Computed values

Task: estimate the r2SCAN meta-GGA result for a neutral Na vacancy in NaTi2O4 [Fd-3m] (28-atom cell, from the pure elements).
Answer: formation energy E_f 1.84 eV

Task: estimate the MACE-MPA-0 (machine-learned potential) result for a neutral S monovacancy (V_S) (site 2 of 3) in trigonal ZrSnS3Te [P3m1] (24-atom supercell, elemental reference states) (remark: doubtful: it includes the strain energy of another functional's geometry).
Answer: formation energy E_f 1.36 eV

Task: estimate the MACE-MPA-0 (machine-learned potential) result for a neutral Cr monovacancy (V_Cr) (site 3 of 3) in monoclinic CsCr5S8 [C2/m] (28-atom supercell, elemental reference states) (remark: not the ground state).
Answer: formation energy E_f 2.57 eV

Task: estimate the r2SCAN meta-GGA result for a neutral Mg vacancy (next to 1 Au, 5 La, 4 Mg and 2 Ni) in Mg4La2NiAu [Amm2] (32-atom cell, from the pure elements).
Answer: formation energy E_f 1.67 eV

Q: What does HSE06 hybrid DFT give for a neutral N vacancy in Ti3NbN [Pm-3m] (35-atom cell, from the pure elements) (remark: doubtful: it includes the strain energy of another functional's geometry)?
A: The formation energy E_f is 4.48 eV.

Task: estimate the vdW-DF2 result for a neutral Zn-on-Hf antisite defect (Zn_Hf) (13-fold site) in monoclinic Hf3Pt2PdZnIn2 [Cm] (27-atom supercell, elemental reference states) (remark: doubtful: it includes the strain energy of another functional's geometry).
Answer: formation energy E_f 1.07 eV

Q: What does SOGGA give for neutral F in an interstitial position (F_i) in triclinic GeBiTe3 [P-1] (30-atom supercell, elemental reference states) (remark: doubtful: it includes the strain energy of another functional's geometry)?
A: The formation energy E_f is -3.02 eV.

Q: What does HSE06 hybrid DFT give for a neutral C interstitial in IrPd3Ni4Si8 [Cm] (32-atom cell, from the pure elements) (remark: doubtful: it includes the strain energy of another functional's geometry)?
A: The formation energy E_f is 2.69 eV.

Q: What does PET-OMat-S (machine-learned potential) give for a neutral Cd monovacancy (V_Cd) (site 1 of 4) in rhombohedral Cd4Zn3S6Se [R3m] (42-atom supercell, elemental reference states)?
A: The formation energy E_f is 3.41 eV.

Q: What does SevenNet-l3i5 (machine-learned potential) give for a neutral Ru-on-As antisite defect (Ru_As) in tetragonal CsRu2As2 [I4/mmm] (25-atom supercell, elemental reference states)?
A: The formation energy E_f is 3.48 eV.

Q: What does MS-B86bl give for a neutral Te monovacancy (V_Te) in monoclinic Cd2HgSe2Te [Cm] (36-atom supercell, elemental reference states) (remark: doubtful: it includes the strain energy of another functional's geometry)?
A: The formation energy E_f is 1.50 eV.

Q: What does SevenNet-l3i5 (machine-learned potential) give for a neutral In monovacancy (V_In) (next to 2 Co and 8 In) in trigonal CoIn8 [P31m] (27-atom supercell, In-rich conditions)?
A: The formation energy E_f is 0.47 eV.

Q: What does PET-MAD-S 1.6 (machine-learned potential) give for a neutral Ir monovacancy (V_Ir) in rhombohedral W3Mo3RuIr [R3] (32-atom supercell, elemental reference states)?
A: The formation energy E_f is 3.80 eV.

Q: What does HSE06 hybrid DFT give for a neutral In vacancy in InAlO2 [R-3m] (28-atom cell, from the pure elements) (remark: doubtful: it includes the strain energy of another functional's geometry)?
A: The formation energy E_f is 2.98 eV.

Q: What does DFT (PBEsol) give for a neutral Ag monovacancy (V_Ag) (site 2 of 5) in tetragonal ordered Ag3In0.25Al0.75 [P4/mmm] (32-atom supercell, elemental reference states)?
A: The formation energy E_f is 0.97 eV.

Q: What does r2SCAN+rVV10 give for neutral He in an interstitial position (He_i) in monoclinic Ru5Rh7 [P2/m] (24-atom supercell, Ru-rich conditions)?
A: The formation energy E_f is 5.30 eV.

Q: What does DFT (PBEsol) give for a neutral Al monovacancy (V_Al) (site 5 of 5) in rhombohedral Pt2Cu4Al9 [R3] (30-atom supercell, elemental reference states)?
A: The formation energy E_f is 1.34 eV.

Task: estimate the HSE06 hybrid DFT result for neutral Li in an interstitial position (Li_i) in monoclinic Al2Ti2GeO9 [C2/m] (56-atom supercell, elemental reference states).
Answer: formation energy E_f -1.40 eV

Task: estimate the r2SCAN meta-GGA result for a neutral Sb monovacancy (V_Sb) in trigonal Ga2Al2P3Sb [P3m1] (32-atom supercell, elemental reference states) (remark: doubtful).
Answer: formation energy E_f 2.17 eV

Q: What does DFT (PBEsol) give for a neutral Zn monovacancy (V_Zn) (site 2 of 5) in tetragonal La2Zn7Ga [P-4m2] (30-atom supercell, elemental reference states)?
A: The formation energy E_f is 1.13 eV.

Task: estimate the PET-OMat-S (machine-learned potential) result for a neutral Se monovacancy (V_Se) (site 2 of 3) in hexagonal W3MoS2Se6 [P-6m2] (36-atom supercell, elemental reference states) (remark: doubtful: it includes the strain energy of another functional's geometry).
Answer: formation energy E_f 2.81 eV

Q: What does r2SCAN+D3(BJ)-ATM give for a neutral Sr monovacancy (v_Sr) (site 2 of 2) in orthorhombic Sr4MoVO8 [Cmmm] (28-atom supercell, elemental reference states)?
A: The formation energy E_f is 4.40 eV.

Task: estimate the r2SCAN+D3(BJ) result for a neutral Rb monovacancy (V_Rb) in tetragonal RbO8 [P4/mmm] (36-atom supercell, O-rich conditions) (remark: doubtful).
Answer: formation energy E_f 1.02 eV

Task: estimate the r2SCAN meta-GGA result for a neutral P monovacancy (V_P) in monoclinic La6SiP2Se3 [C2/m] (36-atom supercell, elemental reference states).
Answer: formation energy E_f 4.44 eV

Q: What does HSE06 hybrid DFT give for a neutral Cu vacancy (next to 4 Ag and 8 Cu) in Ag6Cu5Al [Amm2] (36-atom cell, from the pure elements) (remark: doubtful: it includes the strain energy of another functional's geometry)?
A: The formation energy E_f is 0.71 eV.

Q: What does OFR2 give for a neutral Au monovacancy (V_Au) (site 2 of 5) in orthorhombic Au5Ag [Amm2] (36-atom supercell, Ag-rich conditions) (remark: doubtful: it includes the strain energy of another functional's geometry)?
A: The formation energy E_f is 0.71 eV.

Task: estimate the r2SCAN meta-GGA result for a neutral H interstitial in ZrTa2AlC2 [P63/mmc] (48-atom cell, from the pure elements).
Answer: formation energy E_f 0.25 eV

Q: What does HSE06 hybrid DFT give for neutral Cu in an interstitial position (Cu_i) in tetragonal ordered GaAs0.8Sb0.2 [I-4m2] (30-atom supercell, elemental reference states) (remark: doubtful: it includes the strain energy of another functional's geometry)?
A: The formation energy E_f is 1.94 eV.

Task: estimate the DFT (PBEsol) result for a neutral Sb monovacancy (V_Sb) in cubic NiSb2 [Pa-3] (24-atom supercell, Ni-rich conditions).
Answer: formation energy E_f 1.99 eV

Task: estimate the r2SCAN+D3(BJ) result for a neutral O interstitial in Rb2KNbO4 [I-42m] (32-atom cell, from the pure elements).
Answer: formation energy E_f 0.13 eV

Task: estimate the rVV10 result for a neutral Se-on-Pb antisite defect (Se_Pb) (site 2 of 2) in orthorhombic MgPb2Sn2Se5 [Imm2] (30-atom supercell, elemental reference states) (remark: doubtful: it includes the strain energy of another functional's geometry).
Answer: formation energy E_f 2.30 eV

Q: What does rVV10 give for neutral H in an interstitial position (H_i) in triclinic AuSb2F12 [P-1] (30-atom supercell, elemental reference states)?
A: The formation energy E_f is -1.38 eV.